{"compound": "freestanding HfO2 membrane with (001) faces and 6 cation layers, derived from the polar oIII polymorph (Pca2_1)", "system": "26 Å² surface cell, each face with 1 O replaced at 2 F per O, polar along [001], faces identified by polarization as cut", "method": "r2SCAN+rVV10", "remark": "not checked against measurements; the film left that phase as it relaxed, and what it became depends on the search", "change from the bulk in the spacing between cation layers 1 and 2 (counted from the polarization's positive face) [%]": 2.9, "change from the bulk in the spacing between cation layers 2 and 3 (counted from the polarization's positive face) [%]": 4.1, "change from the bulk in the spacing between cation layers 3 and 4 (counted from the polarization's positive face) [%]": 3.7, "change from the bulk in the spacing between cation layers 4 and 5 (counted from the polarization's positive face) [%]": 3.6, "change from the bulk in the spacing between cation layers 5 and 6 (counted from the polarization's positive face) [%]": 4.3}
{"compound": "slab model of the tetragonal Hf0.5Zr0.5O2 (001) surface (P42/nmc, free-standing, 6 cation layers)", "system": "indexed using lattice parameters 3.6, 3.6 and 5.2 Å, Hf planes alternating with Zr planes, 1 exchange(s) of type O → 2 F per 26 Å² on each of the two surfaces", "method": "r2SCAN+rVV10", "remark": "not checked against measurements; the film left that phase as it relaxed, and what it became depends on the search", "change from the bulk in the spacing between cation layers 1 and 2 (counted from the surface, mean of both faces) [%]": 2.9, "change from the bulk in the spacing between cation layers 2 and 3 (counted from the surface, mean of both faces) [%]": 3.3, "change from the bulk in the spacing between cation layers 3 and 4 (counted from the surface, mean of both faces) [%]": 2.8}